1. Al5Co6Fe (Cmmm): DFT (r2SCAN) shear modulus 121 GPa, Young's modulus 296 GPa, Poisson ratio 0.23, density 6.60 g/cm³, hydrostatic bulk modulus 180 GPa, universal anisotropy index 0.59